orthorhombic cesium palladium telluride Cs2Pd3Te4 (Fmmm, no. 69) was studied in r2SCAN+rVV10, where its electrons per atom (filled shells, Te 5p) equals 4.5 and its band centre from the valence band top (filled shells, Te 5p) equals -2.69 eV.
Within DFT (r2SCAN), orthorhombic Gd-Ru compound Gd3Ru (Pnma, no. 62) is found to have an electrons per atom (filled shells, Gd 5d) of 2.1, a band centre from the Fermi level (filled shells, Gd 5d) of -1.62 eV, an electrons per atom (filled shells, Gd 4f) of 7.0, a band centre from the Fermi level (filled shells, Gd 4f) of -5.31 eV, an electrons per atom (filled shells, Ru 4d) of 7.5 and a band centre from the Fermi level (filled shells, Ru 4d) of -2.04 eV.
Ba5GaRh2O11 (Pnma) was studied in DFT (r2SCAN), where its electrons per atom (filled shells, Rh 4d) equals 6.8, its band centre from the valence band top (filled shells, Rh 4d) equals -3.93 eV, its electrons per atom (filled shells, O 2p) equals 5.1 and its band centre from the valence band top (filled shells, O 2p) equals -2.79 eV.
Within DFT (r2SCAN), orthorhombic Sc-Mg-Zr compound Sc2MgZr5 (Amm2, no. 38) is found to have an electrons per atom (filled shells, Sc 3d) of 1.8, a band centre from the Fermi level (filled shells, Sc 3d) of -1.06 eV, an electrons per atom (filled shells, Zr 4d) of 3.2 and a band centre from the Fermi level (filled shells, Zr 4d) of -1.16 eV.
tetragonal In3SbSe2 (I4/mmm, no. 139) was studied in r2SCAN+rVV10, where its electrons per atom (filled shells, In 5s) equals 1.3, its band centre from the Fermi level (filled shells, In 5s) equals -4.99 eV, its electrons per atom (filled shells, In 5p) equals 1.5, its electrons per atom (filled shells, Sb 5s) equals 1.5, its band centre from the Fermi level (filled shells, Sb 5s) equals -9.41 eV and its electrons per atom (filled shells, Sb 5p) equals 3.4.
Within DFT (r2SCAN), hexagonal Pr3WO6Cl3 (P6_3/m, no. 176) is found to have an electrons per atom (filled shells, Pr 5d) of 1.2, a band centre from the valence band top (filled shells, Pr 5d) of -2.58 eV, an electrons per atom (filled shells, W 5d) of 3.0, a band centre from the valence band top (filled shells, W 5d) of -4.27 eV, an electrons per atom (filled shells, O 2p) of 4.8 and a band centre from the valence band top (filled shells, O 2p) of -2.12 eV.
orthorhombic CuSbOSe (Aem2, no. 39) was studied in DFT (r2SCAN), where its electrons per atom (filled shells, Cu 3d) equals 9.8, its band centre from the valence band top (filled shells, Cu 3d) equals -2.10 eV, its electrons per atom (filled shells, Sb 5s) equals 1.7, its band centre from the valence band top (filled shells, Sb 5s) equals -8.06 eV, its electrons per atom (filled shells, Sb 5p) equals 1.7 and its band centre from the valence band top (filled shells, Sb 5p) equals -4.95 eV.
Within DFT (r2SCAN), tetragonal Cr-Ir-Pt compound CrIrPt2 (P4/mmm, no. 123) is found to have an electrons per atom (filled shells, Cr 3d) of 4.9, a band centre from the Fermi level (filled shells, Cr 3d) of -2.30 eV, an electrons per atom (filled shells, Ir 5d) of 8.0, a band centre from the Fermi level (filled shells, Ir 5d) of -3.17 eV, an electrons per atom (filled shells, Pt 5d) of 8.8 and a band centre from the Fermi level (filled shells, Pt 5d) of -4.13 eV.
Within DFT (r2SCAN), hexagonal Zr3Ru3Ge2B (P-62m, no. 189) is found to have an electrons per atom (filled shells, Zr 4d) of 3.0, a band centre from the Fermi level (filled shells, Zr 4d) of -2.99 eV, an electrons per atom (filled shells, Ru 4d) of 7.3, a band centre from the Fermi level (filled shells, Ru 4d) of -2.90 eV, an electrons per atom (filled shells, Ge 4s) of 1.3 and a band centre from the Fermi level (filled shells, Ge 4s) of -9.67 eV.
Within r2SCAN+rVV10, köttigite (Zn3(AsO4)2·8H2O) is found to have an electrons per atom (filled shells, Zn 3d) of 10, a band centre from the valence band top (filled shells, Zn 3d) of -3.71 eV, an electrons per atom (filled shells, H 1s) of 0.4, a band centre from the valence band top (filled shells, H 1s) of -7.15 eV, an electrons per atom (filled shells, As 4s) of 0.5 and a band centre from the valence band top (filled shells, As 4s) of -8.52 eV.
Within DFT (r2SCAN), tetragonal Li2Mg2RuPdSn2 (P-4m2, no. 115) is found to have an electrons per atom (filled shells, Ru 4d) of 7.9, a band centre from the Fermi level (filled shells, Ru 4d) of -1.80 eV, an electrons per atom (filled shells, Pd 4d) of 9.5, a band centre from the Fermi level (filled shells, Pd 4d) of -3.45 eV, an electrons per atom (filled shells, Sn 5s) of 1.4 and a band centre from the Fermi level (filled shells, Sn 5s) of -8.08 eV.
triclinic NaTlP2O7 (P-1, no. 2) was studied in DFT (r2SCAN), where its electrons per atom (filled shells, Tl 6s) equals 0.7, its band centre from the valence band top (filled shells, Tl 6s) equals -6.14 eV, its electrons per atom (filled shells, Tl 6p) equals 0.7, its band centre from the valence band top (filled shells, Tl 6p) equals -4.36 eV, its electrons per atom (filled shells, P 3p) equals 1.1 and its band centre from the valence band top (filled shells, P 3p) equals -5.18 eV.
triclinic iron tin fluoride FeSnF6 (P-1, no. 2) was studied in r2SCAN+U, where its electrons per atom (filled shells, Fe 3d) equals 6.1, its band centre from the valence band top (filled shells, Fe 3d) equals -3.30 eV, its electrons per atom (filled shells, Sn 5s) equals 0.5, its band centre from the valence band top (filled shells, Sn 5s) equals -9.34 eV, its electrons per atom (filled shells, Sn 5p) equals 0.6 and its band centre from the valence band top (filled shells, Sn 5p) equals -6.85 eV.
monoclinic RbGdTe2O8 (C2/c, no. 15) was studied in DFT (r2SCAN), where its electrons per atom (filled shells, Te 5s) equals 0.7, its band centre from the valence band top (filled shells, Te 5s) equals -9.41 eV, its electrons per atom (filled shells, Te 5p) equals 1.3, its band centre from the valence band top (filled shells, Te 5p) equals -5.19 eV, its electrons per atom (filled shells, O 2p) equals 5.0 and its band centre from the valence band top (filled shells, O 2p) equals -2.11 eV.
Within r2SCAN+rVV10, monoclinic sodium thallium indium iodide Na3Tl2InI6 (C2/m, no. 12) is found to have an electrons per atom (filled shells, Tl 6s) of 2.0, a band centre from the valence band top (filled shells, Tl 6s) of -4.52 eV, an electrons per atom (filled shells, Tl 6p) of 0.9, an electrons per atom (filled shells, In 5s) of 2.0, a band centre from the valence band top (filled shells, In 5s) of -2.82 eV and an electrons per atom (filled shells, In 5p) of 1.0.
Within DFT (r2SCAN), orthorhombic Ti-Ir-Al compound Ti5Ir6Al (Immm, no. 71) is found to have an electrons per atom (filled shells, Ti 3d) of 2.8, a band centre from the Fermi level (filled shells, Ti 3d) of -2.71 eV, an electrons per atom (filled shells, Ir 5d) of 8.0, a band centre from the Fermi level (filled shells, Ir 5d) of -3.46 eV, an electrons per atom (filled shells, Al 3p) of 2.5 and a band centre from the Fermi level (filled shells, Al 3p) of -4.32 eV.
Within DFT (r2SCAN), Gd5In3O (I4/mcm) is found to have an electrons per atom (filled shells, In 5p) of 2.4, a band centre from the Fermi level (filled shells, In 5p) of -1.28 eV, an electrons per atom (filled shells, O 2p) of 4.7 and a band centre from the Fermi level (filled shells, O 2p) of -5.52 eV.
Within DFT (r2SCAN), tetragonal zirconium iron silicide Zr4FeSi (P4/mcc, no. 124) is found to have an electrons per atom (filled shells, Zr 4d) of 3.1, a band centre from the Fermi level (filled shells, Zr 4d) of -1.51 eV, an electrons per atom (filled shells, Fe 3d) of 6.7, a band centre from the Fermi level (filled shells, Fe 3d) of -2.44 eV, an electrons per atom (filled shells, Si 3p) of 3.0 and a band centre from the Fermi level (filled shells, Si 3p) of -2.97 eV.
Within r2SCAN+rVV10, orthorhombic chromium oxide CrO3 (Pmc2_1, no. 26) is found to have an electrons per atom (filled shells, Cr 3d) of 3.9, a band centre from the valence band top (filled shells, Cr 3d) of -3.73 eV, an electrons per atom (filled shells, O 2p) of 4.5 and a band centre from the valence band top (filled shells, O 2p) of -2.36 eV.
Within DFT (r2SCAN), orthorhombic silver gold oxide AgAuO2 (Pmna, no. 53) is found to have an electrons per atom (filled shells, Ag 4d) of 9.8, a band centre from the valence band top (filled shells, Ag 4d) of -2.78 eV, an electrons per atom (filled shells, Au 5d) of 8.8, a band centre from the valence band top (filled shells, Au 5d) of -4.77 eV, an electrons per atom (filled shells, O 2p) of 5.0 and a band centre from the valence band top (filled shells, O 2p) of -4.33 eV.
Within DFT (r2SCAN), tetragonal Ag-Au compound Ag4Au5 (I4/mmm, no. 139) is found to have an electrons per atom (filled shells, Ag 4d) of 9.9, a band centre from the Fermi level (filled shells, Ag 4d) of -4.63 eV, an electrons per atom (filled shells, Au 5d) of 9.8 and a band centre from the Fermi level (filled shells, Au 5d) of -4.30 eV.
Within DFT (r2SCAN), monoclinic PbVO2(PO4) (P2_1/c, no. 14) is found to have an electrons per atom (filled shells, P 3p) of 1.0, a band centre from the valence band top (filled shells, P 3p) of -5.20 eV, an electrons per atom (filled shells, O 2p) of 4.9 and a band centre from the valence band top (filled shells, O 2p) of -2.76 eV.
monoclinic cesium cerium plutonium selenide Cs2CePuSe4 (P2/m, no. 10) was studied in r2SCAN+rVV10, where its electrons per atom (filled shells, Cs 5p) equals 6.0, its band centre from the valence band top (filled shells, Cs 5p) equals -9.48 eV, its electrons per atom (filled shells, Ce 5d) equals 1.7, its electrons per atom (filled shells, Ce 4f) equals 1.2, its band centre from the valence band top (filled shells, Ce 4f) equals -0.22 eV and its electrons per atom (filled shells, Pu 6d) equals 2.0.
tetragonal Ni-In-Al compound Ni15InAl4 (P4/mmm, no. 123) was studied in DFT (r2SCAN), where its electrons per atom (filled shells, Ni 3d) equals 8.9, its band centre from the Fermi level (filled shells, Ni 3d) equals -2.00 eV, its electrons per atom (filled shells, In 5s) equals 1.3, its band centre from the Fermi level (filled shells, In 5s) equals -6.75 eV, its electrons per atom (filled shells, In 5p) equals 2.4 and its band centre from the Fermi level (filled shells, In 5p) equals -4.17 eV.
tetragonal La-Ag-Al compound LaAg6Al2 (P4/mmm, no. 123) was studied in DFT (r2SCAN), where its electrons per atom (filled shells, La 5d) equals 2.2, its band centre from the Fermi level (filled shells, La 5d) equals -1.92 eV, its electrons per atom (filled shells, La 4f) equals 0.1, its band centre from the Fermi level (filled shells, La 4f) equals -1.65 eV, its electrons per atom (filled shells, Ag 4d) equals 9.8 and its band centre from the Fermi level (filled shells, Ag 4d) equals -4.94 eV.
trigonal La-Pt-Zn-Ga compound LaPt2ZnGa2 (P-3m1, no. 164) was studied in DFT (r2SCAN), where its electrons per atom (filled shells, Zn 3d) equals 10, its band centre from the Fermi level (filled shells, Zn 3d) equals -7.75 eV, its electrons per atom (filled shells, Ga 4s) equals 1.3, its band centre from the Fermi level (filled shells, Ga 4s) equals -6.98 eV, its electrons per atom (filled shells, Ga 4p) equals 2.4 and its band centre from the Fermi level (filled shells, Ga 4p) equals -3.49 eV.
Within DFT (r2SCAN), hexagonal Cr-Ir compound CrIr3 (P6_3/mmc, no. 194) is found to have an electrons per atom (filled shells, Cr 3d) of 5.1, a band centre from the Fermi level (filled shells, Cr 3d) of -2.52 eV, an electrons per atom (filled shells, Ir 5d) of 7.8 and a band centre from the Fermi level (filled shells, Ir 5d) of -3.99 eV.
orthorhombic chromium palladium germanide Cr2Pd8Ge (Immm, no. 71) was studied in DFT (r2SCAN), where its electrons per atom (filled shells, Cr 3d) equals 4.8, its band centre from the Fermi level (filled shells, Cr 3d) equals -1.67 eV, its electrons per atom (filled shells, Pd 4d) equals 9.3, its band centre from the Fermi level (filled shells, Pd 4d) equals -2.83 eV, its electrons per atom (filled shells, Ge 4s) equals 1.4 and its band centre from the Fermi level (filled shells, Ge 4s) equals -9.57 eV.
monoclinic strontium lead telluride Sr5PbTe6 (C2/m, no. 12) was studied in r2SCAN+rVV10, where its electrons per atom (filled shells, Pb 6s) equals 2.0, its band centre from the valence band top (filled shells, Pb 6s) equals -6.98 eV, its electrons per atom (filled shells, Pb 6p) equals 1.7, its electrons per atom (filled shells, Te 5s) equals 1.8, its band centre from the valence band top (filled shells, Te 5s) equals -9.71 eV and its electrons per atom (filled shells, Te 5p) equals 5.3.
monoclinic calcium palladium arsenide CaPd3As2 (C2/m, no. 12) was studied in DFT (r2SCAN), where its electrons per atom (filled shells, Pd 4d) equals 9.3, its band centre from the Fermi level (filled shells, Pd 4d) equals -3.32 eV, its electrons per atom (filled shells, As 4s) equals 1.7, its band centre from the Fermi level (filled shells, As 4s) equals -11.70 eV, its electrons per atom (filled shells, As 4p) equals 3.8 and its band centre from the Fermi level (filled shells, As 4p) equals -3.94 eV.
Within r2SCAN+U, monoclinic CdFe2AsO4 (C2/c, no. 15) is found to have an electrons per atom (filled shells, Cd 4d) of 9.9, a band centre from the valence band top (filled shells, Cd 4d) of -9.13 eV, an electrons per atom (filled shells, Fe 3d) of 6.2, a band centre from the valence band top (filled shells, Fe 3d) of -4.34 eV, an electrons per atom (filled shells, As 4s) of 1.8 and a band centre from the valence band top (filled shells, As 4s) of -9.63 eV.
monoclinic lanthanum ruthenium carbide La8Ru2C (C2/m, no. 12) was studied in DFT (r2SCAN), where its electrons per atom (filled shells, C 2p) equals 3.1 and its band centre from the Fermi level (filled shells, C 2p) equals -1.88 eV.